Calculated properties

1. Al1 Ga1 O3 (space group R3c): DFT-LDA E<sub>form</sub> -2.76 eV per atom
2. ordered Al<sub>0.5</sub>Ga<sub>0.5</sub>P<sub>0.25</sub>As<sub>0.5</sub>Sb<sub>0.25</sub> (space group Cm): DFT (PBEsol) E<sub>form</sub> -0.29 eV per atom